Calculated properties

Crystal  Symmetry  experimental value  Functional  Result
KF  Fm-3m  formation enthalpy -134.5 kcal/mol (from solid metal and gaseous halogen)  HSEsol  E_form -2.81 eV per atom
orthorhombic PdS₂  No. 61  -  r2SCAN+rVV10  calculated lowest direct bandgap 0.98 eV